PET-OMat-S+D3(BJ) (machine-learned potential) gives the C_B defect in cubic boron antimonide (sublattice concentration 1/27) a substitution energy E_sub of 1.88 eV.

PBE+D3(BJ) predicts that the N_C defect (site 5 of 5) in C5Si (space group P3m1) (+0.75% (0001) biaxial strain ({111} of the parent cubic lattice), 1 out of 45 replaced) (remark: doubtful: it includes the strain energy of another functional's geometry) has a substitution energy E_sub of 2.34 eV.